compound  system  functional  remark  transition level above valence band of In0.5Ga0.5As (+1/-2) [eV]
In vacancy in the interfacial region between Al2O3 and the As-terminated In0.5Ga0.5As(001) substrate  8.4 Å into the In0.5Ga0.5As from interface 2, the lower As-terminated (001) face of In0.5Ga0.5As against Al2O3, at a site bonded to 4 As  TASK  one site in one model; the defect moves or rebonds away from this site; not converged with the cell's size; the same calculation in HSE06 missed its lab check  0.22